Computed values

| Formula | Symmetry | Case | Functional | Calculated VBM–CBM gap [eV] | measured |
|---|---|---|---|---|---|
| trigonal PbGe2 | P3m1, No. 156 | using the SnGe2 cell parameters | PBE+SOC | 0.0 | - |
| pyrophanite (MnTiO3) | R-3 | -4.5% biaxial strain in the (0001) plane | LDA | 0.7 | - |
| rutile MgF2 | - | +3% biaxial strain in (001), no Poisson relaxation | GW (G0W0@PBE) | 10.7 | unstrained MgF2 (P42/mnm): band gap 12.2 eV |
| trigonal CdSe | P3221, No. 154 | - | LDA (VWN) | 0.3 | CdSe (hexagonal (α)): band gap 1.7 eV (direct) |